When Ag2PS3 in Imm2 is calculated with r2SCAN meta-GGA, the formation energy is -0.19 eV per atom.
We ran r2SCAN+rVV10 on CdO3Pb in R-3 and found that its formation energy is -1.18 eV per atom.
We ran DFT (PBEsol) on sodium hexachloroplumbate in P-3m1 and found that its formation energy is -1.15 eV per atom.
When SrAgO2 in P4/mmm is calculated with DFT (PBEsol), the formation energy is -1.55 eV per atom.
When CaF5Pd in C2/c is calculated with DFT (PBEsol), the formation energy is -2.40 eV per atom.
We ran r2SCAN meta-GGA on MoNiSi in Imma and found that its formation energy is -0.49 eV per atom.
We ran vdW-DF2 on AgAuC2Ir2Y4 in I4/mmm and found that its formation energy is -0.77 eV per atom.
When Al2BGa3P6 in P3m1 is calculated with PET-OMat-S (machine-learned potential), the formation energy is -0.35 eV per atom.
When AsIn2 in P63/mmc is calculated with DFT-LDA (remark: doubtful: it includes the strain energy of another functional's geometry), the formation energy is 0.04 eV per atom.
We ran DFT-LDA on BGa2Pd3 in Pmm2 (remark: doubtful: it includes the strain energy of another functional's geometry) and found that its formation energy is -0.35 eV per atom.
We ran r2SCAN+rVV10 on TaIrZn in Imm2 (remark: doubtful: it includes the strain energy of another functional's geometry) and found that its formation energy is -0.38 eV per atom.
We ran LAK on GePt2SiTi2 in P-4m2 and found that its formation energy is -0.99 eV per atom.
When Se6Sn2Ti in C2/m is calculated with OFR2 (remark: doubtful: it includes the strain energy of another functional's geometry), the formation energy is -0.63 eV per atom.
When Ba5SSe4 in Immm is calculated with DFT-LDA (remark: doubtful: it includes the strain energy of another functional's geometry), the formation energy is -2.09 eV per atom.
When Hf2WAl3 in R-3m is calculated with PET-OMAD-S (machine-learned potential), the formation energy is -0.37 eV per atom.
When Al4Ge in I4/m is calculated with mBEEF, the formation energy is 0.06 eV per atom.
When KIBr2 in R-3m is calculated with RPA@r2SCAN, the formation energy is -1.14 eV per atom.
When BrClCsCu in Cmcm is calculated with AM05, the formation energy is -1.10 eV per atom.
We ran HSE06 hybrid DFT on Al3Ti4 in P6/mmm and found that its formation energy is -0.38 eV per atom.
When BiSb3Se2Te4 in Pm is calculated with r2SCAN+rVV10 (remark: doubtful: it includes the strain energy of another functional's geometry), the formation energy is -0.23 eV per atom.
When As3CuGePb in P1 is calculated with BEEF-vdW (remark: doubtful: it includes the strain energy of another functional's geometry), the formation energy is 0.07 eV per atom.
When cubic rubidium hexaiodotellurate is calculated with r2SCAN meta-GGA, the formation energy is -1.05 eV per atom.
We ran r2SCAN meta-GGA on BaSr5O2S4 in Cm and found that its formation energy is -2.53 eV per atom.
When MoPtS2Se2 in P-6m2 is calculated with DFT (PBEsol) (remark: doubtful: it includes the strain energy of another functional's geometry), the formation energy is -0.25 eV per atom.